Computed values

Cd5STe4 (Cm), P substituting for Te (site 2 of 4), 1 in 12 by r2SCAN → unit-cell parameter a 7.761 Å, unit cell dimension b 4.505 Å, c-axis length 18.71 Å, average nearest-neighbor distance at the 4-coordinate dopant site 2.500 Å, relative change in mean atomic volume -2.355 %
Sc6Ru5Ge (Immm), (001) surface, 20.2 Å film by optB88-vdW (remark: doubtful: it includes the strain energy of another functional's geometry) → surface energy σ 2.27 J m-2
ScNi5Ga7 (C2), V_Ni⁰ (next to 6 Ga and 4 Ni), 26-atom supercell, referenced to the pure elements by MACE-MPA-0 (machine-learned potential) → energy of formation 1.24 eV
YPd2Ge2 (I4/mmm), (100) surface, 4.2 Å film by HSE06 (remark: doubtful: it includes the strain energy of another functional's geometry) → surface energy σ 1.28 J m-2
CsPbInCl6 (P312), Au substituting for Pb, 1 in 6 by PBEsol → substitutional energy 3.15 eV
VPt6Pd (P4/mmm), neutral vanadium-on-palladium antisite defect, supercell size: 32 atoms by r2SCAN → spin polarisation of the electronic states near the Fermi level 24.35 %
W2V2S5Se3 (P3m1) by rVV10 → formation energy per atom -0.79 eV per atom
CaZnAl (C2/m), Mg_Zn, 1 of 12 replaced by PET-OMAD-S (machine-learned potential) → substitutional energy 0.46 eV
Pb4S2SeTe (R-3m) by SOGGA (remark: doubtful: it includes the strain energy of another functional's geometry) → formation energy per atom -0.45 eV per atom
Ti2SiMoC4 (P3m1), B_C (next to 1 Si and 3 Ti), 1 of 16 replaced by LAK → density of states within about 0.4 eV of the Fermi energy 0.347 states/eV per atom
Mg2RhAu (P4/mmm) by PBEsol → volume 15.8 Å3/atom
RhZnSn (F-43m), Ni_Zn, 1 of 8 replaced by PBEsol → substitutional energy 0.76 eV